First-principles data

LuScIn2N4 (R-3m) by r2SCAN meta-GGA -> formation enthalpy -1.0 eV/atom
SrZn2InSi (I4mm) by PET-OMat-S (machine-learned potential) -> formation enthalpy -0.3 eV/atom
HfZrSn₂Se₈ (P1̄, triclinic) by r2SCAN+D3(BJ) -> formation enthalpy -0.9 eV/atom
vacancy-ordered double perovskite cesium hafnium bromide (Fm3̄m, cubic) by PET-MAD-S 1.6 (machine-learned potential) -> formation enthalpy -2.1 eV/atom; vs lab value: formation enthalpy = -1793 kJ/mol (298 K)
Rb₂LuSbTe₄ (P2/m, monoclinic) by r2SCAN meta-GGA -> formation enthalpy -1.1 eV/atom
KBiSSe (R3m) by r2SCAN meta-GGA -> formation enthalpy -0.9 eV/atom
Mg4IrCuIn2 (P-6m2) by GGA-PBEsol -> formation enthalpy -0.2 eV/atom
Na₂CaCl₄ (C2/m, monoclinic) by vdW-DF3-opt2 -> formation enthalpy -2.2 eV/atom
Mg₂Hg₂SeTe₃ (P3m1, trigonal) by MACE-MPA-0 (machine-learned potential) -> formation enthalpy -0.5 eV/atom
Mo₂PtS₆ (C2/m, monoclinic) by OFR2 (remark: doubtful: it includes the strain energy of another functional's geometry) -> formation enthalpy -0.7 eV/atom
CaOsRuO6 (P312) by r2SCAN meta-GGA (remark: doubtful) -> formation enthalpy -1.7 eV/atom
Ag₂Pt₃Zn (P4/mmm, tetragonal) by DFT-LDA -> formation enthalpy -0.2 eV/atom
HfTaB₂ (Amm2, orthorhombic) by PET-OMAD-S (machine-learned potential) -> formation enthalpy -0.8 eV/atom
MoCoAl₅ (P4/mmm, tetragonal) by GGA-PBEsol -> formation enthalpy -0.3 eV/atom
ScZrRuCu (P4mm) by rev-vdW-DF2 (remark: doubtful: it includes the strain energy of another functional's geometry) -> formation enthalpy -0.4 eV/atom
RuIr₇ (Fm3̄m, cubic) by HSE06 hybrid DFT -> formation enthalpy 0.0 eV/atom
CaMg₃Ta₂N₆ (P1, triclinic) by DFT-LDA (remark: doubtful: it includes the strain energy of another functional's geometry) -> formation enthalpy -1.6 eV/atom
magnesium oxide (P4₂/mnm, tetragonal) by GGA-PBEsol -> formation enthalpy -2.6 eV/atom; vs lab value: MgO (periclase, Fm-3m): formation enthalpy = -143.84 kcal/mol
Ga₄GeSb₂Te (I4̄2m, tetragonal) by r2SCAN meta-GGA -> formation enthalpy -0.2 eV/atom
Be₃Hg₂ZnS₆ (P3m1, trigonal) by HSE06 hybrid DFT -> formation enthalpy -0.7 eV/atom
Rb₂Be₂Br₅Cl (Cm, monoclinic) by r2SCAN meta-GGA -> formation enthalpy -1.7 eV/atom
ordered Al₀.₂₅In₀.₇₅Te (Pm3̄m, cubic) by PBEsol+D3(BJ) -> formation enthalpy -0.2 eV/atom
CoNiCd₂ (P4/mmm, tetragonal) by SevenNet-0 (machine-learned potential) (remark: doubtful: it relaxed to a cell whose proportions differ from the given one's by over 8%) -> formation enthalpy 0.2 eV/atom
CaHgZn2Te4 (I-4) by rev-vdW-DF2 -> formation enthalpy -0.5 eV/atom